DFT results

Within r2SCAN, AlBi4In3 [R3m] is found to have a ρ_calc of 6.783 g/cm3, a mean distance to the closest neighbouring atom of 2.859 angstrom, a cell length a of 4.711 angstrom, a c lattice constant of 46.14 angstrom and a mean distance between the bismuth site and the 4 closest atoms of 2.885 angstrom.